Pd4SiSn (Pmc21)
functional: r2SCAN+rVV10
shear modulus: 34 GPa
Young's modulus: 95 GPa

Be2SeTe (P-4m2)
functional: G0W0@HSE06
least direct gap by G0W0 from HSE06: 3.38 eV
excess of the least direct gap over the band gap by G0W0 from HSE06: 0.00 eV

Al(SeH)Se (Pm), (001) surface
functional: DFT-r2SCAN
remark: may be polar
surface energy: 0.24 J/m²

IrKO3 (Pm-3m)
functional: DFT-r2SCAN
net moment: 0.39 μB per atom